DFT results

TiN(111), with a full layer of O in the places of the next N, and H on one O in three, band of the antisymmetric Ti-O stretch of O bonded to Mo and three Ti (one mode per cell) at the reacting site after the step O-H* + MoO2Cl2 → O-MoO2Cl* + HCl, 0.9 nm² cell; rev-vdW-DF2 (remark: an idealized termination; the product may have lower forms); d_avg of the bonds involved in the stretching mode: 2.133 Å
CH3CH(CH2)CH3 ligand loss from Al(CH3CH(CH2)CH3)Cl* to give AlCl* and CH3CH(CH2)CH3* on the Al-terminated (100) surface of NiAl; optB88-vdW//rev-vdW-DF2 (remark: the same calculation in rev-vdW-DF2 missed its lab check; the saddle has no imaginary mode on a rigid slab; the barrier may be too low, as DFT didn't follow the whole path); Ea from the adsorbed reactant: 0.34 eV
host Si-O bond close to the interface of an amorphous La2O3 film on amorphous SiO2, 2.7 Å into the amorphous SiO2 from interface 1, total charge 0, reaction: Si-O + NH3 → Si-NH2 + H-O; HSE06 hybrid DFT (remark: one path at one site in one model; not checked against measurements); forward activation energy: 2.58 eV; activation energy of the reverse reaction: 2.66 eV; ΔE = E_final − E_initial: -0.08 eV
HfF4(100), reaction Hf* + 4 F* + 4 CH3COOH(g) → Hf vacancy + Hf(CH3COO)4(g) + 4 HF(g) at a top Hf atom (originally bonded to 6 F), 1.52 nm² cell; r2SCAN+rVV10 (remark: this method missed its lab check on which materials etch); overall energy of reaction per atom etched: 3.88 eV
β-Si3N4(0001) with 6.0 NH2 and 6.0 NH per nm², band of the N-H stretch of weakly hydrogen-bonded NH2 bonded to Hf and Si (mixed with the antisymmetric N-H stretch of hydrogen-bonded NH2 bonded to Hf and Si; the higher in wavenumber of 2 such; one mode per cell) at the reacting site after the step N-H* + HfI4 → N-HfI3* + HI, 1.5 nm² cell; rev-vdW-DF2 (remark: such values missed their lab check in r2SCAN+rVV10; the product may have lower forms); ν̃_harm: 3384 cm⁻¹
ZrSi2 (Cmcm), Ni migration by the vacancy mechanism, on Zr's site, paired with a vacancy of Zr, axes c < a < b; r2SCAN meta-GGA; Bader charge on Ni at the saddle point: -1.11 e; m_Ni at the TS: 0 μ_B; transition-state relaxation volume: 1.5 Å3; shortest Ni–Si separation in the transition-state geometry: 2.19 Å; shortest Ni–Zr separation in the transition-state geometry: 2.63 Å
near-interfacial V_O in an amorphous HfO2/Al2O3 bilayer, both layers amorphous, 1.9 Å from interface 1 on the amorphous Al2O3 side; r2SCAN meta-GGA (remark: one site in one model; shallow levels aren't counted; a lower structure may be missing); equilibrium charge state for EF = E_VBM of a-HfO2: 2 e; equilibrium defect charge in the n-type limit, EF = EC of amorphous HfO2: 0.00 e
hydroxylated monoclinic HfO2(001), with 7.6 bridging OH per nm², O atom (bonded to C, and to Hf of the surface) of intact adsorbed acetylacetone (enol), coverage 0.95 per nm²; r2SCAN on r2SCAN+rVV10 geometries (remark: at best metastable, as a reacted form is lower); ground-state QTAIM charge of O: -1.24 e; Bader atomic charge q(O) in the core-hole final state, hole charge counted: -0.74 e; Bader electron gain ΔN of the adsorbate in response to core ionization (overestimates the transferred charge): 0.14